Simulation summary

According to r²SCAN+U, orthorhombic MgNiCoO4 [Imma] has a plasma frequency of 0.47 eV, a rms Fermi velocity of 1.15 ×10⁵ m/s, a resistivity times mean free path of 271 ×10⁻¹⁶ Ω m², a lowest plasma frequency of 0.43 eV, a highest plasma frequency of 0.52 eV and a resistivity times mean free path along best axis of 214 ×10⁻¹⁶ Ω m².

At the r²SCAN+rVV10 level, AgBi2SnSe5 [Cmc21] shows a plasma frequency of 1.84 eV, a rms Fermi velocity of 3.90 ×10⁵ m/s, a resistivity times mean free path of 58.8 ×10⁻¹⁶ Ω m², a lowest plasma frequency of 1.09 eV, a highest plasma frequency of 2.30 eV and a resistivity times mean free path along best axis of 34.8 ×10⁻¹⁶ Ω m².

According to DFT (r2SCAN), dhcp Co [P63/mmc] has a plasma frequency of 7.11 eV, a rms Fermi velocity of 5.80 ×10⁵ m/s, a resistivity times mean free path of 7.22 ×10⁻¹⁶ Ω m², a lowest plasma frequency of 7.09 eV, a highest plasma frequency of 7.11 eV and a resistivity times mean free path along best axis of 7.06 ×10⁻¹⁶ Ω m².

According to DFT (r2SCAN), SrRhAs2 [Cmcm] has a plasma frequency of 4.02 eV, a rms Fermi velocity of 4.94 ×10⁵ m/s, a resistivity times mean free path of 16.9 ×10⁻¹⁶ Ω m², a lowest plasma frequency of 2.21 eV, a highest plasma frequency of 4.68 eV and a resistivity times mean free path along best axis of 12.5 ×10⁻¹⁶ Ω m².

According to DFT (r2SCAN), rhombohedral Y2Fe17 [R-3m] has a plasma frequency of 3.29 eV, a rms Fermi velocity of 3.33 ×10⁵ m/s, a resistivity times mean free path of 21.7 ×10⁻¹⁶ Ω m², a lowest plasma frequency of 3.26 eV, a highest plasma frequency of 3.33 eV and a resistivity times mean free path along best axis of 19.1 ×10⁻¹⁶ Ω m².

At the DFT (r2SCAN) level, monoclinic Ti6NSe2 [C2/m] shows a plasma frequency of 2.44 eV, a rms Fermi velocity of 2.59 ×10⁵ m/s, a resistivity times mean free path of 23.0 ×10⁻¹⁶ Ω m², a lowest plasma frequency of 2.22 eV, a highest plasma frequency of 2.66 eV and a resistivity times mean free path along best axis of 19.1 ×10⁻¹⁶ Ω m².

At the r²SCAN+rVV10 level, Y6Sb3AsSe2 [C2/m] shows a plasma frequency of 3.88 eV, a rms Fermi velocity of 7.39 ×10⁵ m/s, a resistivity times mean free path of 24.6 ×10⁻¹⁶ Ω m², a lowest plasma frequency of 3.63 eV, a highest plasma frequency of 4.00 eV and a resistivity times mean free path along best axis of 23.1 ×10⁻¹⁶ Ω m².

According to DFT (r2SCAN), Ta3W2Ir [P4/mmm] has a plasma frequency of 4.83 eV, a rms Fermi velocity of 4.40 ×10⁵ m/s, a resistivity times mean free path of 10.6 ×10⁻¹⁶ Ω m², a lowest plasma frequency of 4.34 eV, a highest plasma frequency of 5.05 eV and a resistivity times mean free path along best axis of 9.68 ×10⁻¹⁶ Ω m².